Calculated properties

Crystal; Symmetry; Case; Method; Remark; Result
a-HfO2 with OH coverage of 6.7 nm⁻²; -; "N atom (in C8H24N4Ta; bonded to 2 C and Ta; one of 3 alike) of the adsorbed product of the step O-H* + Ta(NMe2)5 → O-Ta(NMe2)4* + HNMe2, coverage 0.84 per nm²"; r2SCAN on r2SCAN+rVV10 geometries; "one small patch, and a learned potential made the glass; the product may have lower forms"; "ground-state q_Bader(N) -1.24 e; Bader charge of N with the core hole (hole charge included) -1.17 e; ΔN_Bader of the adsorbate (core-hole state minus ground state, overestimates charge transfer) 0.15; spread of the N 1s initial-state shifts across like atoms (highest minus lowest) 0.31 eV"
amorphous oxide of Ga and Zn in the atomic ratio 1:5; -; "O atom (bonded to 2 Ga and 1 Zn; 3.84 Å from the defect) at interstitial H (charge -1; as a hydroxyl; nearest metals Zn at 2.5 Å, Zn at 2.5 Å, Zn at 3.3 Å, Zn at 3.4 Å and Zn at 3.6 Å)"; HSE06 on r2SCAN geometries; "such values missed their lab check; a learned potential made the glass; it may ionize in a larger cell; metals trap two of the electrons, and in HSE06 such forms are almost never as stable as charge +1"; ¹⁷O NMR quadrupolar coupling parameter C_Q 4.78 MHz
gaseous Co(Me-amd)2; -; Me-amd: N,N'-dimethylacetamidinate; PW6B95-D3(BJ)//ωB97X-D3(BJ); -; doublet–quartet energy difference E(doublet) − E(quartet) 22.3 kJ/mol
non-crystalline SiO2 having 1.4 free OH groups per nm² of surface; -; one impact of a neutral 50 eV Ar atom, incident at 30° from the normal, on a line that passes 1.65 Å from O 0.6 Å below the top and 1.90 Å from Si 1.2 Å below the top, slab at 0 K; RPBE on r2SCAN geometries; "not checked against measurements; one trajectory, not a mean; a learned potential made the glass"; lasting change in total energy on going from the undisturbed target and free incident particle to the relaxed target plus any departed particles at rest 4.57 eV
α-Al2O3; R-3c; C on O's site next to Y on Al's site, charge +1, spin 1/2, about C1 symmetry, nucleus: Al with 5 O at 1.86 to 1.99 Å and 1 C at 2.10 Å, 2.1 Å from the atom with the most spin; r2SCAN on HSE06 geometries; a lower, rearranged state exists; "e²qQ/h of ²⁷Al -3.47 MHz; spin density integrated over the atom's Voronoi cell 0.029 electrons"
β-silicon carbide; -; Si on the C site (SiC), 3C polytype, charge +1, spin 1/2, about Cs symmetry, nucleus: C with 4 Si at 1.85 to 1.90 Å, 3.18 Å from the atom with the most spin; DD-PBE0 on HSE06 geometries; -; "isotropic HFCC for ¹³C 8.04 MHz; anisotropic ¹³C HFC A_aniso (A∥ = A_iso + 2A_aniso) 6.48 MHz; spin density integrated over the atom's Voronoi cell 0.058 electrons"
Rh(111) surface step CH3CH2I(a) → C2H5(a) + I(a) (1.9 MeCp/nm² preadsorbed); -; 1.57 nm² cell; r2SCAN+rVV10//rev-vdW-DF2; "the same calculation in rev-vdW-DF2 missed its lab check on clean surfaces' barriers; the slab's lower magnetic state isn't used"; "activation barrier relative to the adsorbed reactant 0.37 eV; reverse activation energy relative to the separately adsorbed products 1.82 eV"
aluminum nitride; -; S–Ti defect pair (SN–TiAl), charge +1, spin 1/2, about Cs symmetry, nucleus: Al with 4 N at 1.86 to 1.91 Å, 3.26 Å from the atom with the most spin, mean of 2 alike; HSE06 hybrid DFT; -; "e²qQ/h of ²⁷Al 2.66 MHz; EFG asymmetry parameter η 0.55; spin density integrated over the atom's Voronoi cell 0.003 electrons; atomic s spin population ρs (PAW sphere) 0.001 electrons; spin-up minus spin-down p occupation in the atom's PAW sphere 0.001 electrons; Nd↑ − Nd↓ in the atom's PAW sphere 0.001 electrons"
solid Cr(C6H7N)(CO)3 (C6H7N has SMILES Nc1ccccc1); -; molecular crystal, space group P-1, 2 formula units per primitive cell; r2SCAN+rVV10//rev-vdW-DF2; the same calculation in rev-vdW-DF2 missed its lab check on differences between like compounds; "E_sub (no ZPE or thermal corrections) 133.5 kJ/mol; Δ_subH at 298 K 127.2 kJ/mol"
tantalum trialuminide; No. 139; D022 structure, in compression along [100], other stresses relaxed; r2SCAN meta-GGA; -; "transverse strain along [010] at 11% compressive strain 5.5 %; transverse strain along [010] at 11.6% compressive strain 6.0 %; transverse strain along [010] at 12% compressive strain 6.5 %; transverse strain along [010] at 12.5% compressive strain 7.0 %; transverse strain along [010] at 13% compressive strain 7.6 %; transverse strain along [010] at 14% compressive strain 9.4 %"
ordered In0.5Al0.5P; No. 115; substitutional Si on the P site (SiP); HSE06 hybrid DFT; "a charge may not be stable; not checked against measurements"; most positive thermodynamically stable charge state 1 e
IrAl; No. 221; Y diffusion by exchange with a vacancy, on Al's site, paired with a vacancy of Al; RPBE on r2SCAN geometries; the same calculation in r2SCAN missed its lab check; Ea for diffusion at constant cv 1.98 eV